{"formula": "gaseous ScCl2(NiPr2)", "case": "name: dichloro(diisopropylamido)scandium", "xc": "ωB97M-V//ωB97X-D3(BJ)", "change in the cation's energy on relaxing from the neutral's geometry [eV]": -0.47, "change in the anion's energy on relaxing from the neutral's geometry [eV]": -0.86}
{"formula": "GaAs", "sg": "F-43m, no. 216", "case": "Cd_Ga substitutional defect at a 30° Shockley partial with Ga core, Burgers vector 1/6⟨112⟩, line along ⟨110⟩, glide plane (111), core structure: glide set, with its core atoms paired along the line, one defect per 16.0 Å of line", "xc": "r²SCAN", "distance from Cd to its nearest atom (in the bulk, charge -1) [Å]": 2.58, "Löwdin charge of Cd (in the bulk, charge -1) [e]": 1.29}
{"formula": "transition state of the gas-phase ligand exchange NbCp(CO)4 + Al(CH3)3 → Nb(CH3)(CO)4 + Al(CH3)2Cp", "case": "singlet path", "xc": "ωB97X-D3(BJ)", "magnitude of the imaginary frequency [cm-1]": 64, "Nb-Al distance (additional bond between the two reactants) [Å]": 2.83, "Nb-Al Mayer bond order (additional bond between the two reactants)": 0.19, "Nb-C distance (additional bond between the two reactants) [Å]": 2.41, "Nb-C Mayer bond order (additional bond between the two reactants)": 0.52, "total Hirshfeld charge on the first reactant's atoms [e]": 0.09}
{"formula": "reaction MoH2Cp2* → MoH2(Cp)* + (Cp)* on Mo(110) precovered with 10.3 CO per nm²", "case": "1.75 nm² cell", "xc": "harmonic transition-state theory on rev-vdW-DF2", "remark": "this method missed its lab check on clean surfaces' barriers; the saddle has no imaginary mode on a rigid slab; any barrier to entering the layer is left out; may be too fast, as any rise to the separated fragments isn't counted", "log10 of the reaction probability per collision from the gas (300 °C, if the layer doesn't block it)": 0.0}
{"formula": "HfZrO4", "sg": "Pc, no. 7", "case": "sulfur at the oxygen position (SO), on the O site with 2 Hf + 2 Zr neighbours at a mean 2.19 Å, net spin 0 μB at charge +6 and 1 μB at charge +5", "xc": "HISS", "remark": "it has rearranged away from the named sites; one charge is never the lowest (negative U); an unsure charge correction; the carrier moves to other atoms on the way, and a lower barrier may exist; a lower structure may be missing; such barriers missed their lab check, and real ones can be far lower", "classical capture barrier from the configuration-coordinate curves (electron capture at charge +6) [eV]": 0.88, "Marcus capture barrier (electron capture at charge +6) [eV]": 0.03}
{"formula": "InGaZnO4 (R3m) with Ce on 11.1% of the Zn sites (1.4×10²¹ cm⁻³)", "case": "crystal with Ga and Zn in separate layers, periodic array of neutral dopants, at the undoped r2SCAN lattice, no spin-orbit coupling", "xc": "HSE06 on r2SCAN geometries", "remark": "not checked against measurements", "Fermi level above the conduction band edge (undoped host with as many electrons in jellium) [eV]": 1.374}
{"formula": "N on Si's site near the interface of SiO2 on Si(001)", "case": "1.4 Å into the Si from interface 2, at a site bonded to 4 Si", "xc": "r²SCAN", "remark": "one site in one model; one charge is only metastable; the same calculation in HSE06 missed its lab check", "transition level above valence band of Si (+1/0) [eV]": -0.06}
{"formula": "rutile TiO2", "sg": "P42/mnm", "case": "Ir on Ti's site, charge +3, spin 1, about D2h symmetry", "xc": "DD-PBE0 on HSE06 geometries", "remark": "the ground state is unsure", "net spin on all the Ir atoms [electrons]": 0.99, "net spin on all the O atoms [electrons]": 0.99, "net spin on all the Ti atoms [electrons]": 0.03}
{"formula": "MgAl2O4 in the amorphous state", "case": "one N2 molecule", "xc": "transition-state theory on r2SCAN+rVV10", "remark": "not checked against measurements; a learned potential made the glass; uncertain by an order of magnitude or more; a real film may be far more permeable; in some cells a lower path may be missing, or what the saddle joins is unconfirmed, or the top is approximate, as no saddle converged, or the gas is partly an ion, which semilocal DFT favours", "log10 of the permeability in mol/(m s Pa) (dilute gas, 25 °C, median over 5 cells)": -80.2, "log10 of the permeability in mol/(m s Pa) (dilute gas, 200 °C, median over 5 cells)": -56.2, "log10 of the permeability in mol/(m s Pa) (dilute gas, 400 °C, median over 5 cells)": -43.9}
{"formula": "amorphous In-Ga oxide (In:Ga = 1:2)", "case": "Ga atom (bonded to 4 O at 1.80 to 1.90 Å) (the 3rd highest in coupling of 5 such), defect-free, quenched sample 6", "xc": "HSE06 on r2SCAN geometries", "remark": "such values missed their lab check; a learned potential made the glass", "quadrupole coupling C_Q of ⁷¹Ga [MHz]": 9.9}
{"formula": "the reaction CH2CH2I* → CH2CHI* + H* on Pt(111)", "xc": "RPBE//rev-vdW-DF2", "activation barrier from the adsorbed reactant [eV]": 1.14}
{"formula": "AlN", "case": "hafnium–hydrogen defect pair (Hf_{Al}–H_{i}), charge +1, spin 1/2, about Cs symmetry", "xc": "DD-PBE0 on HSE06 geometries", "remark": "this charge is never the stable one", "net spin on all the Al atoms [electrons]": 0.06, "net spin on all the H atoms [electrons]": 0.50, "net spin on all the Hf atoms [electrons]": 0.02, "net spin on all the N atoms [electrons]": 0.42}
{"formula": "amorphous multicomponent oxide with In, Ga and Zn cations in a mole ratio of 5:1:6", "case": "O atom (bonded to 1 In and 3 Zn; 2.59 Å from the defect) at interstitial H (charge -1; as a hydroxyl; nearest metals Zn at 2.4 Å, In at 2.4 Å, Zn at 2.4 Å, In at 2.5 Å and Zn at 2.9 Å)", "xc": "HSE06 on r2SCAN geometries", "remark": "such values missed their lab check; a learned potential made the glass; the structure isn't a minimum in HSE06; it may ionize in a larger cell; metals trap two of the electrons, and in HSE06 such forms are almost never as stable as charge +1", "quadrupole coupling C_Q of ¹⁷O [MHz]": -1.86}
{"formula": "diffusion of the pair of substitutional S and a vacancy on Al sites along the Σ5 (310)[001] symmetric tilt grain boundary in CsCl-type RuAl", "xc": "r²SCAN", "remark": "not checked against measurements; the defect's lowest form includes an antisite, and might come apart; not relaxed in its magnetic state; a lower path may exist", "migration barrier in the easiest direction minus the bulk's [eV]": -1.67, "migration barrier in the easiest direction minus the bulk's, plus the segregation energy [eV]": -3.81}
{"formula": "reaction CoCp(CO)2* → Co(cyclo[CCHCHCHCH])(CO)2* + H* on Si-terminated CoSi2(111) precovered with 3.4 (Cp) per nm²", "case": "1.49 nm² cell", "xc": "rev-vdW-DF2", "remark": "this method missed its lab check on clean surfaces' barriers; the barrier may be far too high, as the path may not begin at the reactant's lowest pose; the surface itself rearranges; the layer rearranges into a higher form than its reference, and a lower one may exist; the search may have missed a lower arrangement of the layer; it binds differently on the clean surface", "energy of the transition state less that on the clean surface, both relative to the gas [eV]": 1.76}
{"formula": "P_Si–H complex near the Si(001)/HfSiO4 interface", "case": "3.2 Å into the Si from interface 1, the upper (001) face of Si against HfSiO4", "xc": "r²SCAN", "remark": "one site in one model; its depth differs with its charge; not checked against measurements", "binding energy (positive if bound) relative to interstitial H 7.9 Å into the Si (Fermi level at the VBM of Si) [eV]": 0.87}